First-principles data

r2SCAN run on triclinic SnSiGe2 (P1, No. 1), antimony-for-germanium substitution (Sb_Ge) (site 8 of 8), sublattice concentration 1/16 finished: lattice parameter a = 4.154 Å, lattice parameter b = 7.246 Å, c-axis lattice parameter = 13.65 Å, average of the 4 shortest interatomic distances from the doping site = 2.749 Å, relative change in mean atomic volume = 2.274 %
r2SCAN run on IrZnGa (P-62m) finished: lattice parameter a = 7.106 Å, c-axis lattice parameter = 2.996 Å, density = 12.45 g/cc, average nearest-neighbor distance = 2.583 Å, minimum interatomic distance = 2.538 Å
r2SCAN run on triclinic Sc3Si5 (P1, No. 1) finished: lattice parameter a = 5.327 Å, lattice parameter b = 6.914 Å, c-axis lattice parameter = 8.429 Å
r2SCAN run on Ti2GaN (P63/mmc), Sb substituting for Ti, 1 in 16 finished: lattice parameter a = 3.010 Å, c-axis lattice parameter = 13.60 Å, average of the 3 shortest interatomic distances from the doping site = 2.600 Å, relative change in mean atomic volume = 3.482 %
r2SCAN run on wurtz-stannite CZSiS, antimony-for-silicon substitution (Sb_Si), sublattice concentration 1/4 finished: lattice parameter a = 7.390 Å, lattice parameter b = 6.477 Å, c-axis lattice parameter = 6.193 Å, average of the 4 shortest interatomic distances from the doping site = 2.515 Å, relative change in mean atomic volume = 3.417 %
r2SCAN run on tetragonal Y3Ru2In (P4/mmm, No. 123), zinc-for-indium substitution (Zn_In), sublattice concentration 1/4 finished: lattice parameter a = 3.462 Å, c-axis lattice parameter = 10.83 Å, average of the 14 shortest interatomic distances from the doping site = 3.353 Å, relative change in mean atomic volume = -1.384 %
PBEsol run on chalcopyrite silver thioaluminate (I-42d, No. 122), lutetium-for-silver substitution (Lu_Ag), sublattice concentration 1/8 finished: lattice parameter a = 5.674 Å, c-axis lattice parameter = 10.46 Å, average of the 4 shortest interatomic distances from the doping site = 2.572 Å, relative change in mean atomic volume = 1.737 %
r2SCAN run on MgZn2Te3 (Cc), Br substituting for Te (site 3 of 3), 1 in 18 finished: lattice parameter a = 7.629 Å, lattice parameter b = 13.27 Å, c-axis lattice parameter = 7.653 Å, average of the 4 shortest interatomic distances from the doping site = 2.774 Å, relative change in mean atomic volume = 0.565 %